With rev-vdW-DF2, we obtain for ordered In0.625Ga0.375Se in P3m1 (+1% uniaxial strain parallel to [11-20]) an energy relative to the unstrained cell of 0.516 meV/atom and a uniaxial stress, positive in tension of 0.594 GPa.
With r2SCAN+rVV10, we obtain for GeSc4Se7 in P-3m1 (+1.5% uniaxial strain parallel to [11-20]) an energy relative to the unstrained cell of 1.471 meV/atom and a uniaxial stress, positive in tension of 1.356 GPa.
Calculations on AgIr2Rh3 in P3m1 (+1.5% axial strain along [0001] at fixed cross-section) with PET-MAD-S 1.6 (machine-learned potential) yield an energy relative to the unstrained cell of 3.761 meV/atom and a uniaxial stress, positive in tension of 5.456 GPa.
With MACE-MPA-0 (machine-learned potential), we obtain for MnPb4Se2Te3 in I4mm (+2.4% (001) biaxial strain, out-of-plane dimension fixed) (remark: not the ground state) an energy relative to the unstrained cell of 10.73 meV/atom and a mean in-plane stress, positive in tension of 2.134 GPa.
Calculations on antiperovskite OSnSr3 (applied [110]–[001] shear of +3%) with MACE-MPA-0+D3(BJ) (machine-learned potential) yield an energy relative to the unstrained cell of 3.296 meV/atom and a shear stress of 1.326 GPa.
With HSE06, we obtain for CuInSn6 in R-3 (-3.6% axial strain along [1-100] at fixed cross-section) (remark: doubtful) an energy relative to the unstrained cell of 8.369 meV/atom.
Calculations on CuIr2Zr3 in Cmmm (-3% uniaxial strain parallel to [001]) with r2SCAN (remark: doubtful) yield an energy relative to the unstrained cell of 7.535 meV/atom.
Calculations on Ti6NiAl in Pm-3 (-1% biaxial strain in the (001) plane) with PET-OMAD-S (machine-learned potential) yield an energy relative to the unstrained cell of 2.195 meV/atom and a mean in-plane stress, positive in tension of -2.344 GPa.
With SevenNet-0 (machine-learned potential), we obtain for rock-salt scandium monoselenide ((111) biaxial strain, ε = -4.5%) an energy relative to the unstrained cell of 19.70 meV/atom and a mean in-plane stress, positive in tension of -3.585 GPa.
Calculations on AgCdGaSeTe2 in Cc ((100) biaxial strain, ε = +3%) with r2SCAN yield an energy relative to the unstrained cell of 13.23 meV/atom and a mean in-plane stress, positive in tension of 2.356 GPa.
Calculations on CaSb in P6_3/mmc (+4.5% (0001) biaxial strain, out-of-plane dimension fixed) with SG4 (remark: doubtful: the k-mesh, or the interpolation on it, may be too coarse) yield an energy relative to the unstrained cell of 35.31 meV/atom and a mean in-plane stress, positive in tension of 3.634 GPa.
Calculations on a 2D sheet of Se6Sn2Ti (strained +2% along both in-plane axes) with PET-OMat-S (machine-learned potential) yield an energy relative to the unstrained cell of 6.702 meV/atom and a mean in-plane stress, positive in tension of 1.226 N/m.
With Stillinger-Weber (force field), we obtain for Cd3Zn5Se4Te4 in R3m (-1.5% uniaxial strain along [0001]) an energy relative to the unstrained cell of 1.455 meV/atom and a uniaxial stress, positive in tension of -1.129 GPa.
Calculations on FeMgSc2 in P4/mmm ((001) biaxial strain, ε = -2%) with SevenNet-0 (machine-learned potential) yield an energy relative to the unstrained cell of 4.816 meV/atom and a mean in-plane stress, positive in tension of -1.933 GPa.
Calculations on Al3Ni2Ru in P-3m1 ((11-20) biaxial strain, ε = -0.75%) with MACE-MPA-0 (machine-learned potential) yield an energy relative to the unstrained cell of 1.499 meV/atom and a mean in-plane stress, positive in tension of -2.575 GPa.
Calculations on molybdenum dioxide in Pa-3 (applied [001]–[110] shear of +2.4%) with SevenNet-l3i5 (machine-learned potential) yield an energy relative to the unstrained cell of 1.640 meV/atom and a shear stress of 1.907 GPa.
Calculations on α2-trititanium aluminide (applied [1-100]–[0001] shear of +3.6%) with r2SCAN yield an energy relative to the unstrained cell of 4.567 meV/atom and a shear stress of 2.453 GPa.
Calculations on strontium peroxide in C2/c (applied [010]–[001] shear of +0.75%) with r2SCAN yield an energy relative to the unstrained cell of 0.087 meV/atom and a shear stress of 0.252 GPa.
Calculations on Cd3S2Te in Cm (+4.5% (001) biaxial strain, out-of-plane dimension fixed) with Stillinger-Weber (force field) yield an energy relative to the unstrained cell of 42.09 meV/atom and a mean in-plane stress, positive in tension of 5.041 GPa.
With MACE-MPA-0 (machine-learned potential), we obtain for Au6SnTi in C2/m ((001) biaxial strain, ε = +0.75%) (remark: doubtful: it relaxed to a cell whose proportions differ from the given one's by over 8%) an energy relative to the unstrained cell of 0.325 meV/atom and a mean in-plane stress, positive in tension of 0.348 GPa.
Calculations on O6TeW in Cmmm ((100) biaxial strain, ε = -1.6%) with PBEsol yield an energy relative to the unstrained cell of 11.81 meV/atom and a mean in-plane stress, positive in tension of -8.081 GPa.
With r2SCAN, we obtain for BrCsO3U in P2_1/m (+2% uniaxial strain parallel to [010]) an energy relative to the unstrained cell of 2.287 meV/atom and a uniaxial stress, positive in tension of 1.476 GPa.
With r2SCAN, we obtain for Ba4Mg4AlGa3 in I4mm (+1.5% uniaxial strain along [110], other dimensions held) an energy relative to the unstrained cell of 1.319 meV/atom and a uniaxial stress, positive in tension of 0.997 GPa.
With HSE06, we obtain for Ge3Sc5 in P6_3/mcm ((0001) biaxial strain, ε = -1.5%) an energy relative to the unstrained cell of 7.408 meV/atom and a mean in-plane stress, positive in tension of -4.060 GPa.